DFT results

With r2SCAN+rVV10, we obtain for tantalum-doped 2H-WS$_2$ (P63/mmc) at a doping level of 7.7×10²⁰ atoms/cm³ (4.17% W-site substitution) (bulk layered crystal, periodic array of neutral dopants, at the undoped r2SCAN+rVV10 lattice, site symmetry -6m2) (remark: not checked against measurements) an interatomic distance from Ta averaged over its first nearest neighbors (1NN) of 2.441 Å, a deviation of the tantalum position from the ideal site of 0.00 Å and an average bond length of the replaced host atom before doping of 2.409 Å.